When the reaction RuO(chd)* → Ru(chd)* + O* on Ru(10-11) (chd: 1,3-cyclohexadiene) is calculated with harmonic transition-state theory on optB88-vdW//rev-vdW-DF2 (remark: the same calculation in rev-vdW-DF2 missed its lab check on barriers), the log10 of the forward rate constant in s⁻¹ at 200 °C is 9.0, the log10 of the forward rate constant in s⁻¹ at 300 °C is 9.8, the log10 of the forward rate constant in s⁻¹ at 400 °C is 10.3 and the log10 of the reverse reaction rate per site in s⁻¹ at unit coverages and 300 °C is 7.4.

When decomposition of surface-bound Mo(cyclo-C(CHCH$_{3}$)CHCHCHCHCH) to adsorbed Mo and adsorbed cyclo-C(CHCH$_{3}$)CHCHCHCHCH on molybdenum (321) is calculated with harmonic transition-state theory on optB88-vdW//rev-vdW-DF2 (remark: the same calculation in rev-vdW-DF2 missed its lab check on barriers; no saddle, as the path falls straight to the products), the log10 of the forward rate constant in s⁻¹ at 200 °C is 10.2, the log10 of the forward rate constant in s⁻¹ at 300 °C is 10.6, the log10 of the forward rate constant in s⁻¹ at 400 °C is 10.9 and the log10 of the reverse reaction rate per site in s⁻¹ at unit coverages and 300 °C is 8.8.

We ran harmonic transition-state theory on r2SCAN+rVV10//rev-vdW-DF2 on the surface reaction TiCl$_{2}$* + H* → TiCl* + HCl* on the Si-terminated (111) surface of C54 TiSi$_{2}$ (remark: the same calculation in rev-vdW-DF2 missed its lab check on barriers) and found that its log₁₀(k$_{1}$/s⁻¹), forward step, per site with θ = 1 for each adsorbed reactant, T = 200 °C is -2.5, its log₁₀(k$_{1}$/s⁻¹), forward step, per site with θ = 1 for each adsorbed reactant, T = 300 °C is 0.3, its log₁₀(k$_{1}$/s⁻¹), forward step, per site with θ = 1 for each adsorbed reactant, T = 400 °C is 2.3 and its log10 of the reverse reaction rate per site in s⁻¹ at unit coverages and 300 °C is 10.4.

We ran harmonic transition-state theory on r2SCAN+rVV10//rev-vdW-DF2 on N$_{2}$H$_{4}$* → NH$_{2}$NH* + H* on acac-precovered Rh(111) (1.3 acac/nm²) (1.57 nm² cell, acac: acetylacetonate) (remark: the same calculation in rev-vdW-DF2 missed its lab check on clean surfaces' barriers; the slab's lower magnetic state isn't used) and found that its log10 of the forward rate constant in s⁻¹ at 200 °C is 4.3, its log10 of the forward rate constant in s⁻¹ at 300 °C is 5.8, its log10 of the forward rate constant in s⁻¹ at 400 °C is 6.9 and its log10 of the reverse reaction rate per site in s⁻¹ at unit coverages and 300 °C is 2.3.

When the reaction Ir(CH2CHCH2)(CO)3* + H* → Ir(CO)3* + CH3CHCH2* on Si-terminated IrSi(011) (axes b < a < c) is calculated with harmonic transition-state theory on RPBE//rev-vdW-DF2 (remark: a much lower path may exist; DFT didn't follow the whole path), the log₁₀(k$_{1}$/s⁻¹), forward step, per site with θ = 1 for each adsorbed reactant, T = 200 °C is -3.9, the log₁₀(k$_{1}$/s⁻¹), forward step, per site with θ = 1 for each adsorbed reactant, T = 300 °C is -0.9, the log₁₀(k$_{1}$/s⁻¹), forward step, per site with θ = 1 for each adsorbed reactant, T = 400 °C is 1.2 and the log10 of the reverse reaction rate per site in s⁻¹ at unit coverages and 300 °C is -9.1.

When the surface reaction CHCHCCHCHC_ads → CCHCHC_ads + C$_{2}$H$_{2}$_ads over Co(0001) is calculated with harmonic transition-state theory on r2SCAN+rVV10//rev-vdW-DF2 (remark: the same calculation in rev-vdW-DF2 missed its lab check on barriers; its magnetic state may differ from rev-vdW-DF2's), the log10 of the forward rate constant in s⁻¹ at 200 °C is 3.5, the log10 of the forward rate constant in s⁻¹ at 300 °C is 5.2, the log10 of the forward rate constant in s⁻¹ at 400 °C is 6.4 and the log10 of the reverse reaction rate per site in s⁻¹ at unit coverages and 300 °C is 2.9.

When the surface reaction Mo(NH$_{3}$)Cl$_{5}$(ads) → Mo(HCl)(NH$_{2}$)Cl$_{4}$(ads) on Mo/N-terminated β-Mo$_{2}$N(001) is calculated with harmonic transition-state theory on optB88-vdW//rev-vdW-DF2 (remark: the same calculation in rev-vdW-DF2 missed its lab check on barriers; only an estimate, as no saddle converged), the log10 of the forward rate constant in s⁻¹ at 200 °C is -8.3, the log10 of the forward rate constant in s⁻¹ at 300 °C is -4.5 and the log10 of the forward rate constant in s⁻¹ at 400 °C is -1.8.

We ran harmonic transition-state theory on RPBE//rev-vdW-DF2 on the reaction Al(C2H5)2(EtCp)* → Al(C2H5)(EtCp)* + C2H5* on Al/Ni-terminated NiAl(110) (remark: a bond is so stretched that an adsorbate may be little more than its pieces; the path may not begin at the reactant's pose; the reactant is unbound in this method, so this means little) and found that its log10 of the forward rate constant in s⁻¹ at 200 °C is 10.4, its log10 of the forward rate constant in s⁻¹ at 300 °C is 10.7 and its log10 of the forward rate constant in s⁻¹ at 400 °C is 11.0.